First-principles data

(001)-oriented monoclinic HfO₂ between (001)-oriented TaN electrodes, Ta atom (bonded to 5 N at 2.06 to 2.51 Å and 1 O at 2.13 Å; in the electrode's outer plane) in a stack
functional: LAK ΔSCF on r2SCAN geometries
remark: atoms' shifts narrowly missed their lab check; one small model of the interface; the stack has a lower, rebuilt form
difference of the Ta 4f binding energy from that of gaseous TaF5 (the solid's counted from the Fermi level, and the gas's from the vacuum level): -11.24 eV
core-level Ta 4f binding-energy shift (relative to the mean line inside the electrode): 0.63 eV